hexagonal CoMg3Zn5 (space group P-62m) was studied in PET-OMat-S (machine-learned potential), where its single-crystal elastic constant C44 equals 35.11 GPa, its max. Γ phonon freq. (computed cell) equals 247.0 cm-1, its CoZn8–CoMg8 mixing energy (P-62m endmembers as reference) equals -96.86 meV atom⁻¹, its Poisson's ratio νH in the Hill approximation equals 0.289, its longitudinal acoustic velocity (polycrystalline average) equals 4.469 km s⁻¹ and its transverse acoustic velocity vT in polycrystalline form equals 2.436 km s⁻¹.